Calculated properties

LDA+U predicts that the Co(Cu) defect in CaCu2O2 (space group I41/amd) (25% Co doping) has a net μ_spin per cell of 2 μ_B and a maximum spin magnetic moment on a single atom of 2.022 μ_B.

r2SCAN+rVV10 gives the Mn(Ru) defect in NaCa3RuO6 (space group R-3c) (1 out of 4) (remark: not the ground state) a net μ_spin per cell of 11 μ_B and a maximum spin magnetic moment on a single atom of 2.601 μ_B.

r²SCAN gives the I(Se) defect in Ge2S3Se (space group Cm) (1 out of 6) a net μ_spin per cell of 1 μ_B and a maximum spin magnetic moment on a single atom of 0.124 μ_B.

LDA gives the Hg(Al) defect (next to 1 Cl) in Al2Te2ClI (space group Cm) (1 out of 12) a net μ_spin per cell of 0.933 μ_B and a maximum spin magnetic moment on a single atom of 0.253 μ_B.

HISS predicts that the C(N) defect (site 1 of 8) in W5Cr3N8 (space group P3m1) (12.5% C doping) has a net μ_spin per cell of 5.999 μ_B and a maximum spin magnetic moment on a single atom of 2.182 μ_B.

r²SCAN predicts that the Cr(Si) defect in Cu2HgSiS4 (space group Pmn21) (1 out of 4) has a net μ_spin per cell of 2 μ_B and a maximum spin magnetic moment on a single atom of 2.222 μ_B.

r²SCAN gives the Si(O) defect (next to 1 Ni) in Ba3NiO4 (space group R-3c) (6.25% Si doping) a net μ_spin per cell of 8 μ_B and a maximum spin magnetic moment on a single atom of 1.413 μ_B.

r²SCAN gives the neutral Ge(Ni) defect in Ti2PtNiGe2 (space group P-4m2) (24-atom host supercell) (remark: doubtful: the moment doesn't fit the electron count, so bands are partly filled on this k-mesh) a net μ_spin per cell of 3.364 μ_B and a maximum spin magnetic moment on a single atom of 0.537 μ_B.

vdW-DF2 gives the neutral V(Sc) defect (site 2 of 2) in Sc4InN5 (space group R-3m) (30-atom host supercell) (remark: doubtful: the moment doesn't fit the electron count, so bands are partly filled on this k-mesh) a net μ_spin per cell of 1.935 μ_B and a maximum spin magnetic moment on a single atom of 0.450 μ_B.

MS0 predicts that the Ni(V) defect in MgVO3 (space group Cmcm) (16.7% Ni doping) has a net μ_spin per cell of 7 μ_B and a maximum spin magnetic moment on a single atom of 1.879 μ_B.

r²SCAN gives the neutral V(Cr) defect in xieite (iron chromite) (42-atom host supercell) (remark: doubtful: the moment doesn't fit the electron count, so bands are partly filled on this k-mesh) a net μ_spin per cell of 3.248 μ_B and a maximum spin magnetic moment on a single atom of 3.769 μ_B.

BLYP predicts that the Br(O) defect (next to 3 V) in CaV2O5 (space group P21/m) (1 out of 20) has a net μ_spin per cell of 1 μ_B and a maximum spin magnetic moment on a single atom of 1.564 μ_B.

N12 predicts that V substituting for Pt in PtCu3 (space group Pm-3m) (1 in 8) (remark: doubtful) has a net μ_spin per cell of 3.046 μ_B.

DD-r2SCANH predicts that the Ga(Ti) defect in magnesium hexafluorotitanate (space group R-3) (1 out of 4) has a net μ_spin per cell of 1 μ_B and a maximum spin magnetic moment on a single atom of 0.170 μ_B.

r²SCAN gives the Li(Ru) defect in Ba2LaRuO6 (space group R-3) (1 out of 4) (remark: not the ground state; doubtful: the moment doesn't fit the electron count, so bands are partly filled on this k-mesh) a net μ_spin per cell of 10.41 μ_B and a maximum spin magnetic moment on a single atom of 1.557 μ_B.

r²SCAN predicts that the Sb(Se) defect (next to 1 Li and 3 Zn) in LiTlZnSe2 (space group P3m1) (1 out of 12) (remark: doubtful: the moment doesn't fit the electron count, so bands are partly filled on this k-mesh) has a net μ_spin per cell of 0.555 μ_B and a maximum spin magnetic moment on a single atom of 0.118 μ_B.